Task: estimate the r2SCAN result for Mg2SiTe3Se (Cm).
Answer: mean nearest-neighbour distance of Se 2.295 angstrom and mean nearest-neighbour distance of Te 2.515 angstrom

Q: What does r2SCAN give for Ag4SiGeSe6 (Cm)?
A: The mean nearest-neighbour distance of Se is 2.323 angstrom.

Q: What does HSE06+D3 give for Se5S3 (P1)?
A: The mean nearest-neighbour distance of Se is 2.178 angstrom.